Simulation summary

Pa$_2$PuO$_7$ (R$\bar{3}$m) by r2SCAN => average atomic basin volume of protactinium from Bader analysis 15.1 Å^3, average atomic basin volume of plutonium from Bader analysis 15.3 Å^3, average atomic basin volume of oxygen from Bader analysis 12.7 Å^3
TaMnFeIr (F$\bar{4}$3m) by r2SCAN => average atomic basin volume of tantalum from Bader analysis 13.0 Å^3, average atomic basin volume of manganese from Bader analysis 10.6 Å^3, average atomic basin volume of iron from Bader analysis 12.7 Å^3, average atomic basin volume of iridium from Bader analysis 20.7 Å^3